DFT results

At the r²SCAN level, Fe8Co3Au (space group P4/mmm, No. 123) shows a shear modulus of 90 GPa and a Young's modulus of 232 GPa.